Calculated properties

1. PtF4(100) [Fdd2]/SnS2(0001) [P-3m1] interface: r²SCAN+rVV10 separation work 0.264 J/m², d_min (film–substrate) 2.78 Å, interface dipole 2.50 eV